First-principles data

[r2SCAN+rVV10] Co6Hf2B (P4/mmm), substitutional vanadium on the Hf site, 1 of 8 replaced (remark: doubtful): substitutional energy = 1.1 eV
[MS-PBEl] Ag2GaAl4 (R-3m), (11-20) surface, 4.5 Å film (remark: doubtful: it includes the strain energy of another functional's geometry): γ_surf = 0.9 J/m²
[SevenNet-0 (machine-learned potential)] RuMoNb6 (I4/mmm) (remark: without LO-TO splitting): highest phonon wavenumber at q = 0 (without LO–TO splitting) = 190 cm⁻¹
[HSE06] BaMgO2 (P4/nmm), (100) surface, 9.8 Å film: γ_surf = 0.9 J/m²
[HSE06] SnGe5 (010) (P21/m), 4.1 Å film with H-terminated surfaces: E_vac − E_CBM = 2.8 eV
[WC] L10 CuAu (101), 11.1 Å thick film (remark: doubtful: it includes the strain energy of another functional's geometry): γ_surf = 1.5 J/m²
[r²SCAN] CoMnO4 (Imma), substitutional Cr on the Mn site, 1 of 4 replaced (remark: doubtful): substitutional energy = 0.1 eV
[HSE06] Zr4CN (110) (I41md), 8.1 Å thick film: near-Fermi-level density of states (DOS, window half-width ≈ 0.2 eV) = 0.476 states/eV per atom
[HSE06] CrNbTe5 (P21/m) (remark: doubtful: it includes the strain energy of another functional's geometry): formation enthalpy = -0.4 eV atom⁻¹
[vdW-DF-C09] CuPdF6 (R-3), substitutional Au on the Cu site, 1 of 4 replaced (remark: doubtful: it includes the strain energy of another functional's geometry): substitutional energy = 2.6 eV
[vdW-DF-cx] In4GaAsSb4 (I-4m2), (100) surface, 6.7 Å film: ionization potential = 4.5 eV
[r2SCAN+D3(BJ)-ATM] Ga2Al3N4P (I-4m2), Si substituting for N (next to 4 Al), 1 in 20: substitutional energy = 7.0 eV